Simulation summary

Task: estimate the HSE06 on r2SCAN+rVV10 geometries result for polar orthorhombic (Pca21) Hf0.5Zr0.5O2 with Pr on 6.25% of the cation sites and compensating vacancies on 1.56% of the O sites (zero stress, one Hf15Zr15Pr2O63 SQS supercell, coherent switching path through the t-phase) (remark: not checked against measurements; the tetragonal structure is distorted).
Answer: activation barrier for ferroelectric switching 49.3 meV per formula unit

Q: What does HSE06 on r2SCAN+rVV10 geometries give for polar orthorhombic (Pca21) HfO2 with Pr on 6.25% of the cation sites and compensating vacancies on 1.56% of the O sites (stress-free, one quasi-random Hf30Pr2O63 cell, lowest unconstrained path found for polarization reversal in 32 formula units) (remark: not checked against measurements)?
A: The activation barrier for ferroelectric switching is 57.3 meV per formula unit.

Task: estimate the r2SCAN+rVV10 result for polar o-Hf0.5Zr0.5O2 co-doped with cation-site Y (3.12%) and anion-site H (1.56%) (zero pressure, single Zr16Hf15YO63H SQS realization, uniform (no nucleation or domain walls) switching via Pbcm with through-plane O displacement past the cations) (remark: not checked against measurements).
Answer: activation barrier for ferroelectric switching 144.6 meV per formula unit, end-point energy difference of the switching path (final minus initial) at fixed dopant arrangement 0.9 meV per formula unit and P_s along c (ΔP/2) 66.7 μC/cm2

Task: estimate the HSE06 on r2SCAN+rVV10 geometries result for layer-ordered wurtzite AlN with Y on 8.33% of cation sites, filling one basal plane after the next adjacent one (Al44Y4N48 cell at zero stress, uniform ferroelectric switching through the h-BN-like structure) (remark: not checked against measurements).
Answer: activation barrier for ferroelectric switching 219.5 meV per formula unit

Q: What does DFT-r2SCAN give for wurtzite AlN with Fe on 4.17% of the cation sites (stress-free, one quasi-random Al46Fe2N48 cell, uniform polarization reversal through the layered hexagonal structure) (remark: not checked against measurements)?
A: The activation barrier for ferroelectric switching is 230.2 meV per formula unit, the end-point energy difference of the switching path (final minus initial) at fixed dopant arrangement is 0.0 meV per formula unit and the P_s along c (ΔP/2) is 134.4 μC/cm2.

Q: What does HSE06 on r2SCAN+rVV10 geometries give for zinc- and hafnium-codoped wurtzite Al0.67Sc0.33N, with 8.33% and 8.33% of cation sites occupied, respectively (zero pressure, single Al24Sc16Hf4Zn4N48 SQS realization, lowest switching path found with all atoms free to move independently, 48 f.u.) (remark: not checked against measurements)?
A: The activation barrier for ferroelectric switching is 37.2 meV per formula unit.

Q: What does DFT-r2SCAN give for polar o-Hf0.5Zr0.5O2 co-doped on the cation sublattice with Al (6.25%) and W (3.12%) (zero stress, single Zr15Hf14Al2WO64 SQS cell, homogeneous polarization switching with polar and spacer layers interchanged) (remark: not checked against measurements; another path to the same state is lower)?
A: The activation barrier for ferroelectric switching is 27.0 meV per formula unit.

Q: What does DFT-PBEsol give for wurtzite Al0.67Sc0.33N in which Si replaces 8.33% of the cations and C replaces 8.33% of the anions (zero pressure, single Al28Sc16Si4C4N44 SQS realization, lowest switching path found with all atoms free to move independently, 48 f.u.) (remark: not checked against measurements)?
A: The activation barrier for ferroelectric switching is 61.7 meV per formula unit.

Q: What does r2SCAN+rVV10 give for polar orthorhombic (Pca21) Hf0.25Zr0.75O2 with Mg on 3.12% of the cation sites and compensating vacancies on 1.56% of the O sites (zero stress, one Zr24Hf7MgO63 SQS supercell, coherent switching path through the t-phase) (remark: not checked against measurements)?
A: The activation barrier for ferroelectric switching is 37.7 meV per formula unit, the end-point energy difference of the switching path (final minus initial) at fixed dopant arrangement is 9.7 meV per formula unit and the P_s along c (ΔP/2) is 49.4 μC/cm2.

Q: What does HSE06 on r2SCAN+rVV10 geometries give for polar o-HfO2 co-doped on the cation sublattice with Ca (3.12%) and Ta (6.25%) (zero pressure, single Hf29Ta2CaO64 SQS realization, uniform (no nucleation or domain walls) switching via Pbcm with through-plane O displacement past the cations) (remark: not checked against measurements)?
A: The activation barrier for ferroelectric switching is 193.1 meV per formula unit.

Q: What does r2SCAN+rVV10 give for Cd-doped wurtzite ZnO with Cd on 8.33% of cation sites (ε = +2% (biaxial), (0001) film, Zn44Cd4O48 SQS supercell, collective wurtzite-to-wurtzite inversion via the layered-hexagonal geometry) (remark: not checked against measurements)?
A: The activation barrier for ferroelectric switching is 146.6 meV per formula unit, the end-point energy difference of the switching path (final minus initial) at fixed dopant arrangement is 0.0 meV per formula unit and the P_s along c (ΔP/2) is 74.2 μC/cm2.

Task: estimate the DFT-PBEsol result for polar orthorhombic (Pca21) Hf0.75Zr0.25O2 with La on 6.25% of the cation sites and compensating vacancies on 1.56% of the O sites (stress-free, one quasi-random Hf23Zr7La2O63 cell, lowest unconstrained path found for polarization reversal in 32 formula units) (remark: not checked against measurements).
Answer: activation barrier for ferroelectric switching 42.8 meV per formula unit

Q: What does HSE06 on r2SCAN+rVV10 geometries give for wurtzite AlN with B on 8.33% of the cation sites and La on 8.33% of the cation sites (stress-free, one quasi-random Al40B4La4N48 cell, lowest unconstrained path found for polarization reversal in 48 formula units) (remark: not checked against measurements)?
A: The activation barrier for ferroelectric switching is 51.7 meV per formula unit.

Q: What does r2SCAN+rVV10 give for Cr-doped wurtzite GaN with Cr on 4.17% of cation sites (zero pressure, single Ga46Cr2N48 SQS realization, lowest switching path found with all atoms free to move independently, 48 f.u.) (remark: not checked against measurements)?
A: The activation barrier for ferroelectric switching is 112.3 meV per formula unit.

Q: What does DFT (LDA) give for polar orthorhombic (Pca21) Hf0.5Zr0.5O2 with Ca on 6.25% of the cation sites and Ta on 12.5% of the cation sites (stress-free, one quasi-random Hf13Zr13Ta4Ca2O64 cell, uniform polarization reversal through the tetragonal structure) (remark: not checked against measurements; the tetragonal structure is distorted)?
A: The activation barrier for ferroelectric switching is 47.7 meV per formula unit, the end-point energy difference of the switching path (final minus initial) at fixed dopant arrangement is -13.5 meV per formula unit and the P_s along c (ΔP/2) is 56.1 μC/cm2.

Task: estimate the r2SCAN+rVV10 result for wurtzite ZnO with La on 4.17% of the cation sites and compensating vacancies on 2.08% of the cation sites (stress-free, one quasi-random Zn45La2O48 cell, uniform polarization reversal through the layered hexagonal structure) (remark: not checked against measurements).
Answer: activation barrier for ferroelectric switching 116.4 meV per formula unit, end-point energy difference of the switching path (final minus initial) at fixed dopant arrangement 0.2 meV per formula unit and P_s along c (ΔP/2) 84.9 μC/cm2

Q: What does DFT-PBEsol give for polar o-ZrO2 co-doped with cation-site Al (3.12%) and anion-site H (1.56%) (zero stress, single Zr31AlO63H SQS cell, homogeneous polarization switching with polar and spacer layers interchanged) (remark: not checked against measurements)?
A: The activation barrier for ferroelectric switching is 39.7 meV per formula unit, the end-point energy difference of the switching path (final minus initial) at fixed dopant arrangement is 15.0 meV per formula unit and the P_s along c (ΔP/2) is 51.3 μC/cm2.

Task: estimate the DFT-PBEsol result for zinc- and titanium-codoped wurtzite GaN, with 8.33% and 8.33% of cation sites occupied, respectively ((0001) film, -2% biaxial strain, one Ga40Zn4Ti4N48 SQS, lowest-barrier unconstrained switching path found, 48 f.u.) (remark: not checked against measurements).
Answer: activation barrier for ferroelectric switching 108.4 meV per formula unit

Task: estimate the r2SCAN+rVV10 result for polar orthorhombic (Pca21) ZrO2 with In on 6.25% of the cation sites and compensating vacancies on 1.56% of the O sites ((111) film, +2% biaxial strain, one Zr30In2O63 SQS, lowest-barrier unconstrained switching path found, 32 f.u.) (remark: not checked against measurements; its saddle is one of uniform reversal).
Answer: activation barrier for ferroelectric switching 15.1 meV per formula unit

Q: What does r2SCAN+rVV10 give for wurtzite AlN doped with Zr (6.25% of cation sites), charge-compensated by cation vacancies (2.08% of cation sites) ((0001) film, -1% biaxial strain, one Al44Zr3N48 SQS, lowest-barrier unconstrained switching path found, 48 f.u.) (remark: not checked against measurements)?
A: The activation barrier for ferroelectric switching is 76.4 meV per formula unit.

Q: What does DFT-r2SCAN give for polar orthorhombic (Pca21) ZrO2 with Nd on 6.25% of the cation sites and compensating vacancies on 1.56% of the O sites ((111) epitaxial film, biaxial strain of 0%, alloy modelled by one Zr30Nd2O63 SQS, spatially uniform switching via a tetragonal structure) (remark: not checked against measurements)?
A: The activation barrier for ferroelectric switching is 39.9 meV per formula unit, the end-point energy difference of the switching path (final minus initial) at fixed dopant arrangement is 29.3 meV per formula unit and the P_s along c (ΔP/2) is 45.0 μC/cm2.

Q: What does r2SCAN+rVV10 give for polar o-HfO2 co-doped on the cation sublattice with Sr (3.12%) and W (3.12%) (zero stress, one Hf30SrWO64 SQS supercell, coherent switching path through the t-phase) (remark: not checked against measurements; probably an upper bound; the tetragonal structure is distorted)?
A: The activation barrier for ferroelectric switching is 63.6 meV per formula unit.

Q: What does DFT-r2SCAN give for ZrO2 in the polar orthorhombic Pca2_1 structure with Mg replacing 3.12% of the cations and O vacancies on 1.56% (compensating) and 1.56% (uncompensated) of the O sites (zero pressure, single Zr31MgO62 SQS realization, uniform (no nucleation or domain walls) switching via Pbcm with through-plane O displacement past the cations) (remark: not checked against measurements)?
A: The activation barrier for ferroelectric switching is 134.1 meV per formula unit, the end-point energy difference of the switching path (final minus initial) at fixed dopant arrangement is 9.1 meV per formula unit and the P_s along c (ΔP/2) is 66.9 μC/cm2.

Q: What does DFT-r2SCAN give for HfO2 (polar orthorhombic, Pca2_1) co-doped with La on 3.12% and Y on 3.12% of cation sites, with charge-compensating vacancies on 1.56% of the O sublattice (zero stress, single Hf30LaYO63 SQS cell, homogeneous polarization switching with polar and spacer layers interchanged) (remark: not checked against measurements; another path to the same state is lower)?
A: The activation barrier for ferroelectric switching is 66.1 meV per formula unit.

Q: What does DFT (LDA) give for polar orthorhombic (Pca21) Hf0.5Zr0.5O2 with Sr on 3.12% of the cation sites and compensating vacancies on 1.56% of the O sites ((001) epitaxial film, biaxial strain of -2%, alloy modelled by one Zr16Hf15SrO63 SQS, spatially uniform switching via a tetragonal structure) (remark: not checked against measurements)?
A: The activation barrier for ferroelectric switching is 45.4 meV per formula unit, the end-point energy difference of the switching path (final minus initial) at fixed dopant arrangement is 32.1 meV per formula unit and the P_s along c (ΔP/2) is 53.9 μC/cm2.

Task: estimate the DFT-PBEsol result for polar Pca2₁ orthorhombic Hf0.5Zr0.5O2 (film orientation (101), biaxial strain -1%, one Hf16Zr16O64 SQS, switching path: uniform, polar ↔ spacer layer swap) (remark: not checked against measurements).
Answer: activation barrier for ferroelectric switching 58.5 meV per formula unit and P_s along c (ΔP/2) 56.7 μC/cm2

Q: What does DFT (LDA) give for polar o-Hf0.5Zr0.5O2 co-doped on the cation sublattice with Mg (6.25%) and Ta (12.5%) (zero pressure, single Hf13Zr13Ta4Mg2O64 SQS realization, uniform (no nucleation or domain walls) switching via Pbcm with through-plane O displacement past the cations) (remark: not checked against measurements)?
A: The activation barrier for ferroelectric switching is 152.1 meV per formula unit, the end-point energy difference of the switching path (final minus initial) at fixed dopant arrangement is 4.0 meV per formula unit and the P_s along c (ΔP/2) is 68.7 μC/cm2.

Task: estimate the DFT-r2SCAN result for beryllium- and titanium-codoped wurtzite AlN, with 12.5% and 12.5% of cation sites occupied, respectively (zero pressure, single Al36Be6Ti6N48 SQS realization, lowest switching path found with all atoms free to move independently, 48 f.u.) (remark: not checked against measurements).
Answer: activation barrier for ferroelectric switching 64.0 meV per formula unit

Q: What does DFT (LDA) give for polar orthorhombic (Pca21) HfO2 with Gd on 12.5% of the cation sites and compensating vacancies on 3.12% of the O sites ((111) film, -2% biaxial strain, Hf28Gd4O62 SQS cell, homogeneous polarization switching via Pbcm with O crossing the cation planes) (remark: not checked against measurements)?
A: The activation barrier for ferroelectric switching is 177.0 meV per formula unit, the end-point energy difference of the switching path (final minus initial) at fixed dopant arrangement is 25.7 meV per formula unit and the P_s along c (ΔP/2) is 73.1 μC/cm2.

Q: What does DFT-PBEsol give for polar orthorhombic (Pca21) ZrO2 with Tm on 6.25% of the cation sites and compensating vacancies on 1.56% of the O sites (zero stress, one Zr30Tm2O63 SQS supercell, coherent switching path through the t-phase) (remark: not checked against measurements)?
A: The activation barrier for ferroelectric switching is 29.8 meV per formula unit, the end-point energy difference of the switching path (final minus initial) at fixed dopant arrangement is 10.4 meV per formula unit and the P_s along c (ΔP/2) is 49.3 μC/cm2.

Task: estimate the HSE06 on r2SCAN+rVV10 geometries result for polar o-HfO2 co-doped on the cation sublattice with Y (6.25%) and Ta (6.25%) ((001) film, +2% biaxial strain, Hf28Y2Ta2O64 SQS cell, homogeneous polarization switching via Pbcm with O crossing the cation planes) (remark: not checked against measurements).
Answer: activation barrier for ferroelectric switching 203.9 meV per formula unit

Q: What does DFT (LDA) give for polar orthorhombic (Pca21) Hf0.5Zr0.5O2 with Y on 9.38% of the cation sites and V on 9.38% of the cation sites (stress-free, one quasi-random Hf13Zr13Y3V3O64 cell, lowest unconstrained path found for polarization reversal in 32 formula units) (remark: not checked against measurements; the polar phase is strongly distorted; the path passes a structure below both polar states)?
A: The activation barrier for ferroelectric switching is 15.2 meV per formula unit.